Relaxed structures from a DFT study of Fe on Ga's site near the interface of amorphous Al2O3 on amorphous InGa3Zn2O8

They can include metastable forms and reference structures, such as a clean host or a free molecule. Learned potentials proposed many of the starting structures, and made any amorphous part.

A periodic cell (Al52FeGa29In10O158Zn20, charge -1, net moment 4 μB), relaxed in r2SCAN:
270
Lattice="11 0 0 0 11 0 0 0 25.3497" pbc="T T T"
Ga 8.37 3.884 0.226
O 7.873 9.36 0.23
O 0.284 9.896 0.277
In 2.513 3.896 0.42
Zn 7.573 0.316 0.701
Zn 3.61 0.684 0.675
O 5.666 7.181 0.802
Ga 5.55 5.221 0.949
Ga 9.588 9.075 0.932
Ga 3.393 7.321 1.01
O 3.689 5.462 1.145
O 5.781 3.173 1.202
O 8.936 5.446 1.165
In 10.963 6.174 1.244
O 1.492 7.716 1.2
O 8.982 2.803 1.611
O 2.982 2.293 1.672
Zn 10.928 2.857 1.693
O 3.278 10.118 1.724
O 0.358 0.974 1.76
Zn 1.431 9.717 1.901
O 8.985 10.543 2.131
O 6.273 0.328 2.156
O 0.773 4.46 2.321
O 9.861 7.779 2.334
Ga 6.033 2.068 2.607
O 6.011 5.472 2.791
Zn 8.301 6.381 2.786
O 3.911 7.825 2.753
O 7.266 7.979 3.139
Ga 10.282 0.367 3.161
Ga 5.614 7.268 3.24
Zn 8.687 3.645 3.281
Ga 3.829 9.866 3.445
Ga 2.808 2.001 3.45
In 7.283 10 3.461
O 0.368 9.819 3.601
O 7.276 2.41 3.93
O 4.642 2.503 3.855
Zn 4.776 4.538 3.886
O 0.973 6.721 3.873
Ga 10.715 8.054 3.965
O 2.823 0.337 4.128
Ga 1.266 4.816 4.068
O 10.002 1.851 4.273
O 8.723 5.208 4.311
Zn 2.828 7.128 4.331
O 5.407 9.801 4.376
O 1.738 2.943 4.563
O 3.111 5.189 4.642
O 8.666 10.664 4.913
O 2.948 8.921 5.022
O 5.117 7.229 5.084
Zn 1.583 10.327 5.146
Ga 8.307 1.502 5.217
Ga 5.486 2.416 5.556
O 5.911 4.224 5.596
O 10.031 7.968 5.638
Zn 10.693 2.913 5.848
O 0.524 4.7 5.814
Ga 4.639 8.874 5.942
O 6.66 1.129 6.126
In 7.814 4.966 6.226
Zn 4.821 5.848 6.324
O 8.758 2.846 6.496
In 2.432 3.831 6.51
Zn 10.743 6.305 6.623
O 4.036 2.413 6.713
In 9.115 9.549 6.68
O 0.506 10.267 6.692
O 4.551 10.477 6.97
O 7.074 9.138 7.162
O 0.932 2.446 7.414
Ga 6.33 10.801 7.426
O 9.199 5.692 7.508
O 1.336 7.047 7.486
O 6.321 6.021 7.567
O 3.66 5.075 7.661
O 4.223 8.079 7.709
Zn 1.453 0.571 7.765
Ga 0.812 8.726 7.8
O 8.774 0.225 8.065
Ga 4.424 1.921 8.436
In 8.018 2.227 8.485
O 10.063 8.824 8.488
Zn 2.945 6.723 8.599
Ga 3.851 9.8 8.63
O 6.108 1.186 8.707
In 6.199 7.809 8.724
O 3.125 0.738 8.868
Ga 5.42 4.837 8.868
O 2.017 9.534 8.877
O 7.098 4.019 9.031
Ga 0.334 2.753 9.185
Zn 8.767 5.155 9.31
O 9.617 3.218 9.53
O 0.218 0.864 9.633
O 4.47 3.313 9.631
O 5.509 9.711 9.561
O 1.605 3.954 9.751
O 4.785 6.365 9.775
Ga 9.562 10.911 9.758
O 7.76 7.192 9.991
Ga 9.47 7.873 9.975
Zn 1.88 0.08 10.346
O 10.199 6.243 10.281
Zn 6.271 0.254 10.563
O 8.203 0.99 10.554
O 2.268 6.967 10.683
Ga 3.047 3.324 10.8
O 9.797 9.472 10.972
In 0.837 5.409 11.174
O 2.996 9.865 11.28
O 2.417 1.738 11.493
Ga 4.128 6.44 11.524
In 9.163 2.552 11.684
Zn 7.584 6.269 11.838
Ga 2.178 8.41 11.946
O 5.308 1.084 12.017
O 0.023 3.519 11.973
O 3.34 4.703 11.967
O 8.267 4.438 12.168
O 5.747 6.215 12.41
Zn 3.687 0.222 12.499
O 10.347 1.03 12.797
Ga 1.102 1.558 12.833
O 8.407 7.889 12.828
Ga 9.823 9.095 12.828
O 3.502 7.585 12.949
O 0.612 8.343 12.993
Zn 4.792 4.658 13.285
O 0.613 5.659 13.274
O 2.015 0.063 13.512
Ga 6.274 1.616 13.488
Fe 6.783 8.571 13.604
O 8.129 2.03 13.658
O 6.139 3.483 13.736
Al 0.09 4.053 13.693
O 6.601 10.449 13.848
Al 7.88 4.03 13.858
O 1.29 2.84 14.095
Al 0.731 7.06 14.278
O 9.694 10.009 14.418
Ga 9.485 0.935 14.608
O 9.584 4.02 14.604
O 7.521 5.589 14.794
Al 3.804 7.509 14.752
O 4.262 5.691 14.954
O 5.763 7.663 15.077
O 3.39 9.295 15.112
O 2.15 6.79 15.231
Al 2.047 10.486 15.157
O 5.542 1.421 15.255
O 10.345 7.298 15.303
Al 6.518 10.967 15.515
O 3.241 3.431 15.642
Al 5.906 5.841 15.633
Al 8.786 6.505 15.735
Al 2.644 5.116 15.834
O 10.572 1.887 15.921
Al 1.565 2.553 15.862
Al 9.97 9.014 15.937
O 8.168 0.343 16.03
O 0.7 9.675 16.039
O 2.333 0.954 16.064
O 0.845 4.291 16.142
O 8.315 8.229 16.122
Al 4.785 2.782 16.177
Al 9.936 3.588 16.395
O 5.846 4.189 16.511
O 5.764 9.817 16.562
Al 6.627 8.236 16.734
Al 4.101 9.35 16.744
O 9.067 5.201 16.937
O 8.176 2.896 16.951
O 4.158 7.654 17.068
O 6.776 6.414 17.169
Al 7.393 4.437 17.35
Al 8.107 1.26 17.536
O 2.712 5.344 17.598
O 4.4 1.985 17.691
O 2.967 10.205 17.669
O 1.637 2.538 17.836
Al 1.206 9.641 17.777
Al 2.788 1.044 17.927
O 10.284 9.134 18.133
O 10.395 3.474 18.239
Al 1.269 4.37 18.196
Al 2.962 6.992 18.16
O 1.497 7.975 18.23
O 6.645 0.647 18.336
O 6.95 8.569 18.468
O 0.986 0.206 18.621
O 9.467 0.851 18.575
Al 0.04 1.825 18.577
O 0.216 5.756 18.585
Al 7.354 6.866 18.925
Al 9.569 5.071 18.953
Al 10.851 7.454 18.956
O 7.602 4.803 19.079
O 9.094 6.884 19.107
Al 5.234 1.586 19.215
Al 6.488 10.094 19.372
Al 9.558 10.255 19.374
O 3.506 0.945 19.69
O 4.851 9.373 19.696
O 3.549 6.836 19.802
O 1.966 4.272 20.034
O 6.06 2.943 20.135
O 6.062 6.469 20.088
O 0.569 1.89 20.298
O 8.054 10.068 20.252
Al 1.085 0.146 20.499
Al 6.251 4.729 20.508
O 5.835 0.495 20.634
O 2.214 9.742 20.616
O 9.875 4.713 20.684
O 0.293 7.505 20.681
Al 5.006 7.843 20.66
Al 3.882 10.488 20.689
Al 3.023 5.498 20.797
O 10.539 10.316 20.805
Al 1.416 3.065 21.219
O 4.463 4.632 21.395
Al 6.662 1.857 21.478
Al 0.145 5.832 21.527
Al 1.836 8.143 21.54
O 6.341 8.554 21.692
O 1.9 6.246 21.936
O 3.693 8.192 21.917
Al 7.7 9.556 21.912
O 8.342 2.347 21.984
O 7.278 4.893 22.032
Al 8.966 4.223 22.148
O 2.783 2.458 22.247
O 1.114 0.379 22.304
O 0.517 3.986 22.396
O 4.022 10.935 22.499
Al 10.727 10.165 22.609
Al 4.218 3.414 22.66
O 9.194 9.051 22.74
O 5.716 2.484 22.848
O 9.885 6.037 22.775
O 7.204 0.077 22.887
Al 2.584 0.836 23.05
O 0.91 8.81 23.05
Al 8.526 1.341 23.462
Al 6.661 5.763 23.454
O 5.086 6.382 23.524
Al 4.299 7.907 23.512
Al 5.475 10.787 23.543
Al 9.332 7.467 23.557
O 10.034 0.476 23.89
O 9.33 3.783 23.945
Al 0.096 3.978 24.066
O 7.667 7.097 24.064
O 5.452 9.138 24.2
O 4.102 3.493 24.425
O 2.165 0.575 24.708
O 2.959 8.013 24.657
Al 5.765 2.603 24.762
O 6.7 4.562 24.828
Al 1.128 8.382 24.79
O 5.181 0.873 24.9
O 7.595 1.919 24.868
O 0.975 5.176 25.001
O 10.339 7.696 25.004
O 0.558 2.606 25.09
Al 6.662 8.179 25.09
Al 0.45 0.757 25.229

A periodic cell (Al52FeGa29In10O158Zn20, charge +3, net moment 2 μB), relaxed in HSE06:
270
Lattice="11 0 0 0 11 0 0 0 25.3497" pbc="T T T"
Ga 8.393 3.868 0.215
O 7.892 9.339 0.236
O 0.356 9.894 0.294
In 2.61 3.874 0.403
Zn 7.501 0.29 0.567
Zn 3.677 0.628 0.705
O 5.669 7.137 0.673
Ga 9.646 9.078 0.886
Ga 5.6 5.207 0.982
O 8.997 5.447 1.011
Ga 3.51 7.305 1.046
O 5.875 3.172 1.21
O 3.745 5.433 1.155
In 0.02 6.177 1.16
O 1.578 7.697 1.205
O 9.124 2.745 1.48
Zn 0.054 2.871 1.627
O 3.06 2.269 1.68
O 0.48 0.984 1.771
O 3.353 10.058 1.765
Zn 1.503 9.643 1.927
O 6.339 0.338 2.129
O 9.075 10.496 2.113
O 0.776 4.511 2.282
O 9.9 7.753 2.263
Ga 6.031 2.053 2.629
Zn 8.336 6.335 2.633
O 4.026 7.761 2.83
O 6.003 5.454 2.854
Ga 10.374 0.335 3.099
Zn 8.807 3.384 3.203
O 7.298 7.885 3.179
In 7.356 9.925 3.297
Ga 2.787 1.926 3.442
Ga 5.665 7.196 3.493
Ga 3.896 9.817 3.482
O 0.426 9.8 3.636
O 4.63 2.47 3.887
Zn 4.715 4.491 3.872
O 1.001 6.785 3.945
Ga 10.7 8.062 3.903
O 7.272 2.391 3.955
Ga 1.217 4.878 4.013
O 8.837 5.064 4.049
O 2.861 0.279 4.17
O 9.914 1.726 4.246
O 5.525 9.772 4.331
Zn 2.865 7.114 4.408
O 1.667 2.917 4.48
O 3.065 5.159 4.588
O 8.519 10.556 4.941
O 3.163 8.87 5.1
Ga 8.18 1.359 5.233
Zn 1.693 10.13 5.208
O 5.232 7.152 5.354
O 9.867 7.927 5.499
Ga 5.376 2.35 5.62
Zn 10.743 2.807 5.655
O 5.878 4.174 5.683
O 0.386 4.684 5.709
In 7.885 4.719 5.808
Ga 4.945 8.961 5.93
O 6.54 1.087 6.212
O 8.708 2.764 6.436
In 2.342 3.842 6.375
Zn 10.579 6.304 6.471
Zn 4.869 5.681 6.579
In 8.752 9.267 6.556
O 3.897 2.377 6.735
O 0.768 10.131 6.85
O 6.751 8.935 7.061
O 8.828 5.815 7.2
O 4.551 10.242 7.236
O 0.927 2.453 7.275
O 0.98 7.151 7.518
Zn 1.506 0.644 7.641
O 3.313 5.149 7.551
Ga 6.333 10.771 7.705
O 8.321 0.113 7.982
Ga 0.545 8.778 8.082
O 5.994 5.815 8.151
In 7.93 2.254 8.365
Zn 2.583 6.649 8.431
O 9.688 8.951 8.448
Ga 4.256 1.896 8.454
O 3.971 8.015 8.72
O 5.98 1.371 8.772
In 6.061 7.798 8.801
O 3.017 0.571 8.904
Ga 0.217 2.655 8.997
Zn 8.645 5.286 9.007
Ga 3.97 9.83 9.119
O 0.026 0.803 9.239
O 9.6 3.392 9.213
Ga 5.582 4.68 9.52
O 5.856 9.896 9.548
O 7.237 3.882 9.647
Ga 9.413 10.87 9.555
O 4.298 3.325 9.655
O 1.032 9.159 9.807
O 1.462 3.696 9.865
O 10.05 6.311 10.047
O 7.63 7.248 10.002
Ga 9.311 7.965 10.009
Zn 1.586 0.069 10.421
O 8.246 1.181 10.393
O 2.114 6.526 10.442
Zn 6.422 0.433 10.648
Ga 2.928 3.165 10.884
O 5.292 5.935 10.896
O 3.217 9.744 10.937
In 0.429 5.171 10.961
O 9.327 9.557 10.972
Ga 1.959 8.333 11.22
In 8.658 3.025 11.285
O 2.637 1.531 11.538
Ga 3.593 6.1 11.518
Zn 7.113 6.345 11.651
O 10.56 3.401 11.894
O 0.265 0.284 11.951
O 3.248 4.419 12.179
O 8.067 4.803 12.238
O 5.518 0.853 12.284
Ga 10.399 9.807 12.482
Zn 4.006 10.65 12.492
O 3.017 7.442 12.62
O 0.542 8.311 12.599
Ga 1.511 1.173 12.945
O 7.581 7.867 12.914
O 0.491 5.454 13.038
O 5.104 8.833 13.008
O 8.201 1.785 13.476
Ga 6.342 1.734 13.648
Al 10.886 3.87 13.573
O 6.181 3.585 13.73
Zn 4.41 4.341 13.729
O 2.459 10.812 13.7
Al 0.647 6.971 13.827
Fe 6.517 8.751 13.753
Al 7.776 4.399 13.913
O 0.994 2.527 13.999
O 7.011 10.212 14.078
O 9.834 10.252 14.215
Al 3.489 7.466 14.318
O 9.41 4.003 14.55
O 4.633 6.15 14.496
Ga 9.195 0.962 14.8
O 2.016 6.603 14.933
O 10.286 7.337 14.875
O 7.469 5.79 14.954
O 3.464 8.991 15.181
O 3.36 3.752 15.332
O 6.23 8.019 15.274
O 5.52 1.609 15.364
Al 2.302 10.383 15.417
Al 10.159 9.042 15.499
Al 1.173 2.394 15.819
O 0.663 4.187 15.809
Al 2.217 5.058 15.795
Al 8.828 6.666 15.765
Al 5.777 6.232 15.853
O 2.27 1.055 16.024
O 10.382 1.899 15.985
O 0.732 9.638 16.036
O 8.055 0.461 16.181
O 8.671 8.435 16.246
Al 4.724 3.058 16.254
Al 9.857 3.727 16.36
Al 6.29 0.479 16.458
O 5.747 4.498 16.595
Al 4.204 9.051 16.804
O 5.756 9.875 16.787
O 8.152 3.112 16.867
O 9.175 5.357 16.914
Al 7.036 8.555 16.905
O 4.344 7.331 17.087
O 6.978 6.654 17.228
Al 7.411 4.683 17.287
O 2.962 10.168 17.329
O 2.547 5.256 17.501
Al 8.262 1.544 17.616
O 4.286 2.151 17.678
O 1.56 2.611 17.748
Al 1.182 9.59 17.825
Al 2.743 1.081 17.875
O 6.605 1.13 18.08
O 10.379 3.518 18.225
Al 3.004 6.836 18.152
O 1.626 7.924 18.192
Al 1.273 4.335 18.432
O 10.49 9.161 18.463
O 1.1 0.254 18.561
O 9.523 0.909 18.623
Al 0.064 1.859 18.603
O 7.159 8.673 18.643
O 0.272 5.764 18.664
O 7.645 4.861 19.047
Al 9.6 5.115 18.996
Al 7.441 6.903 19.038
Al 10.925 7.477 19.069
Al 5.225 1.66 19.199
O 9.171 6.902 19.201
Al 9.605 10.312 19.477
O 3.525 0.893 19.575
O 4.759 9.248 19.605
O 3.587 6.695 19.785
Al 6.476 9.803 19.853
O 2.049 4.22 20.088
O 6.11 6.462 20.133
O 6.117 2.899 20.194
O 0.653 1.911 20.271
O 8.129 10.282 20.365
Al 1.141 0.16 20.501
O 5.836 0.437 20.463
Al 6.287 4.688 20.54
Al 4.946 7.75 20.63
O 2.217 9.724 20.575
Al 3.883 10.451 20.614
O 9.948 4.707 20.696
O 0.349 7.473 20.78
Al 3.077 5.454 20.889
O 10.591 10.409 20.887
Al 1.499 3.005 21.282
O 4.528 4.588 21.401
O 6.433 8.756 21.389
Al 6.753 1.701 21.525
Al 0.213 5.789 21.599
Al 1.861 8.151 21.591
O 8.422 2.358 21.931
O 3.722 8.186 21.898
O 7.344 4.882 22.028
O 1.964 6.227 21.993
Al 7.818 9.658 22.003
Al 9.006 4.202 22.106
O 1.207 0.44 22.29
O 2.881 2.437 22.256
O 0.598 3.972 22.394
O 4.078 10.923 22.419
Al 4.32 3.374 22.663
Al 10.812 10.235 22.662
O 7.141 0.137 22.785
O 5.778 2.421 22.845
O 9.93 5.942 22.849
O 9.275 9.069 22.791
Al 2.68 0.819 23.055
O 1 8.869 23.077
O 5.169 6.414 23.328
Al 6.717 5.754 23.44
Al 8.836 1.721 23.546
Al 4.328 7.888 23.505
Al 5.502 10.803 23.5
Al 9.404 7.445 23.551
O 10.146 0.551 23.917
O 9.421 3.557 23.898
O 7.714 7.122 23.984
Al 0.189 3.946 24.061
O 5.543 9.118 24.069
O 4.191 3.475 24.421
O 2.267 0.511 24.703
O 3.041 8.004 24.681
O 7.632 1.942 24.837
Al 5.825 2.577 24.755
O 6.752 4.571 24.813
Al 1.223 8.401 24.808
O 5.247 0.832 24.907
O 1.052 5.143 24.981
O 10.427 7.707 24.972
Al 6.7 8.164 25.035
O 0.714 2.586 25.064
Al 0.572 0.741 25.251

A periodic cell (Al52FeGa29In10O158Zn20, charge +3, net moment 2 μB), relaxed in HSE06:
270
Lattice="11 0 0 0 11 0 0 0 25.3497" pbc="T T T"
Ga 8.4 3.886 0.243
O 7.916 9.35 0.237
O 0.358 9.914 0.31
In 2.614 3.884 0.391
Zn 7.573 0.303 0.589
Zn 3.678 0.664 0.699
O 5.687 7.149 0.69
Ga 9.656 9.087 0.906
Ga 5.605 5.212 0.962
O 9.003 5.464 1.045
Ga 3.49 7.309 1.032
O 5.881 3.18 1.207
O 3.747 5.443 1.153
In 0.025 6.189 1.179
O 1.575 7.718 1.213
O 9.114 2.778 1.532
O 3.046 2.297 1.68
Zn 0.052 2.904 1.663
O 0.471 1.011 1.796
O 3.336 10.131 1.795
Zn 1.5 9.676 1.942
O 6.357 0.353 2.103
O 9.085 10.524 2.125
O 0.78 4.544 2.332
O 9.917 7.765 2.284
Ga 6.052 2.058 2.622
Zn 8.353 6.351 2.682
O 6.005 5.466 2.828
O 4.006 7.801 2.785
Ga 10.37 0.37 3.137
O 7.301 7.936 3.127
Zn 8.787 3.425 3.258
In 7.36 9.971 3.315
Ga 2.781 1.959 3.442
Ga 5.664 7.234 3.365
Ga 3.88 9.908 3.507
O 0.426 9.823 3.654
Zn 4.728 4.49 3.847
O 4.635 2.472 3.862
Ga 10.72 8.082 3.917
O 7.269 2.379 3.977
O 1.023 6.797 3.986
Ga 1.27 4.891 4.062
O 8.788 5.091 4.13
O 2.813 0.331 4.209
O 9.93 1.77 4.295
O 5.519 9.897 4.329
Zn 2.886 7.18 4.361
O 1.724 2.987 4.502
O 3.135 5.219 4.702
O 8.539 10.592 4.953
O 3.169 8.927 5.089
O 5.237 7.252 5.22
Zn 1.674 10.146 5.248
Ga 8.191 1.394 5.289
O 9.866 7.936 5.5
Ga 5.38 2.345 5.596
Zn 10.688 2.887 5.727
O 5.832 4.178 5.657
O 0.466 4.705 5.78
In 7.8 4.786 5.902
Ga 4.979 9.018 5.901
O 6.548 1.12 6.253
Zn 4.767 5.798 6.354
O 8.694 2.805 6.504
In 2.378 3.822 6.451
Zn 10.604 6.328 6.452
In 8.77 9.289 6.565
O 3.896 2.347 6.716
O 0.677 10.083 6.86
O 6.758 8.955 7.033
O 8.905 5.813 7.214
O 4.562 10.268 7.231
O 0.894 2.464 7.316
O 1.011 7.134 7.528
Zn 1.37 0.613 7.664
O 3.489 5.088 7.695
Ga 6.347 10.755 7.715
O 6.014 5.962 7.82
O 8.318 0.115 7.986
Ga 0.512 8.735 8.128
Ga 4.209 1.76 8.417
In 7.844 2.279 8.451
Zn 2.582 6.627 8.467
O 9.644 8.901 8.491
O 3.935 8.011 8.668
O 5.944 1.307 8.812
In 6.04 7.78 8.798
O 2.938 0.482 8.862
Ga 0.164 2.653 9.036
Ga 5.221 4.716 8.957
Zn 8.724 5.17 8.963
Ga 3.941 9.799 9.105
O 10.978 0.792 9.26
O 7 4.05 9.321
O 9.523 3.323 9.389
O 5.836 9.845 9.542
Ga 9.384 10.797 9.545
O 4.207 3.22 9.551
O 1.033 9.154 9.828
O 1.414 3.724 9.857
O 10.013 6.269 10.06
O 7.533 7.183 10.08
Ga 9.205 7.892 10.061
Zn 1.56 0.049 10.432
O 8.212 1.095 10.418
O 5.123 5.862 10.5
O 2.064 6.516 10.459
Zn 6.36 0.384 10.659
Ga 2.907 3.15 10.843
O 3.221 9.735 10.942
In 0.388 5.159 11.018
Zn 6.993 5.538 11.01
O 9.331 9.504 10.987
Ga 1.977 8.322 11.238
O 2.586 1.515 11.489
Ga 3.595 6.062 11.456
In 8.911 2.647 11.571
O 0.194 0.306 11.974
O 10.734 3.348 12.018
O 8.115 4.537 12.116
O 3.29 4.388 12.152
O 5.49 0.872 12.282
Ga 10.387 9.783 12.504
Zn 4.016 10.617 12.507
O 3.128 7.436 12.577
O 0.587 8.326 12.634
Ga 1.504 1.163 12.931
O 5.261 8.867 12.932
O 0.485 5.488 13.075
O 7.851 8.468 13.182
O 8.246 1.67 13.467
Ga 6.349 1.691 13.668
O 6.226 3.566 13.713
Al 0.004 3.894 13.713
Zn 4.435 4.304 13.722
O 2.448 10.794 13.686
Al 7.803 4.42 13.844
Al 0.661 6.999 13.867
Fe 6.549 8.973 13.881
O 1.101 2.505 14.033
O 9.856 10.246 14.245
Al 3.542 7.458 14.294
O 9.405 3.954 14.528
O 4.671 6.13 14.47
O 6.63 10.499 14.461
Ga 9.263 0.946 14.85
O 7.515 5.856 14.831
O 2.062 6.619 14.918
O 10.31 7.35 14.919
O 3.517 8.997 15.151
O 3.394 3.76 15.346
O 6.223 8.052 15.287
O 5.56 1.653 15.401
Al 2.329 10.374 15.414
Al 10.165 9.051 15.542
O 0.677 4.208 15.702
Al 1.247 2.393 15.831
Al 2.255 5.072 15.787
Al 5.854 6.215 15.779
Al 8.827 6.683 15.764
O 2.334 1.044 16.036
O 10.45 1.913 15.99
O 0.754 9.64 16.042
O 8.16 0.442 16.234
Al 6.365 0.366 16.315
Al 4.763 3.06 16.276
O 8.668 8.444 16.27
Al 9.86 3.707 16.356
O 5.812 4.5 16.55
Al 4.223 9.033 16.8
O 8.183 3.087 16.906
O 9.176 5.341 16.875
O 5.77 9.839 16.898
Al 7.035 8.524 16.95
O 4.336 7.321 17.091
O 7.014 6.634 17.194
Al 7.439 4.657 17.303
O 2.974 10.142 17.327
O 2.535 5.26 17.498
Al 8.226 1.521 17.658
O 4.274 2.225 17.721
O 1.575 2.627 17.724
Al 1.205 9.593 17.828
Al 2.774 1.088 17.877
O 6.569 1.081 18.012
O 10.415 3.539 18.215
Al 3.008 6.838 18.157
O 1.626 7.923 18.207
Al 1.292 4.336 18.454
O 10.502 9.172 18.464
O 1.116 0.264 18.552
Al 0.075 1.863 18.584
O 9.525 0.932 18.652
O 0.293 5.766 18.687
O 7.171 8.619 18.684
Al 9.628 5.112 19.008
O 7.669 4.864 19.053
Al 7.459 6.867 19.05
Al 10.94 7.485 19.076
Al 5.249 1.643 19.17
O 9.192 6.891 19.191
Al 9.617 10.322 19.48
O 3.546 0.874 19.566
O 4.766 9.236 19.623
O 3.593 6.689 19.791
Al 6.482 9.79 19.851
O 2.063 4.216 20.104
O 6.116 6.443 20.139
O 6.145 2.89 20.18
O 0.673 1.922 20.255
O 8.138 10.274 20.361
Al 1.153 0.17 20.495
O 5.857 0.435 20.456
Al 6.287 4.675 20.554
Al 4.956 7.742 20.635
O 2.222 9.728 20.582
Al 3.892 10.445 20.616
O 9.959 4.707 20.71
O 0.352 7.482 20.793
Al 3.086 5.454 20.9
O 10.601 10.422 20.889
Al 1.503 3.001 21.295
O 4.54 4.586 21.408
O 6.441 8.75 21.403
Al 6.764 1.696 21.521
Al 0.219 5.796 21.607
Al 1.867 8.158 21.598
O 8.434 2.365 21.94
O 3.728 8.179 21.904
O 7.352 4.886 22.035
O 1.968 6.227 22
Al 7.825 9.661 22.003
Al 9.012 4.204 22.116
O 1.214 0.461 22.285
O 2.893 2.44 22.266
O 0.603 3.968 22.41
O 4.085 10.921 22.421
Al 4.332 3.373 22.668
Al 10.82 10.252 22.664
O 7.148 0.141 22.785
O 5.796 2.43 22.843
O 9.286 9.082 22.794
O 9.941 5.951 22.862
Al 2.688 0.82 23.059
O 1.008 8.888 23.085
Al 6.729 5.765 23.444
O 5.176 6.418 23.352
Al 4.339 7.898 23.511
Al 5.511 10.807 23.503
Al 8.844 1.734 23.555
Al 9.415 7.459 23.559
O 10.156 0.567 23.925
O 9.42 3.572 23.916
O 7.724 7.134 23.99
Al 0.185 3.963 24.075
O 5.552 9.126 24.083
O 4.207 3.492 24.423
O 2.259 0.533 24.707
O 3.041 8.019 24.681
Al 5.837 2.578 24.756
O 6.769 4.583 24.818
Al 1.22 8.422 24.817
O 5.232 0.85 24.893
O 7.645 1.945 24.852
O 1.053 5.157 24.997
O 10.434 7.72 24.983
Al 6.716 8.177 25.048
O 0.703 2.61 25.093
Al 0.569 0.765 25.27
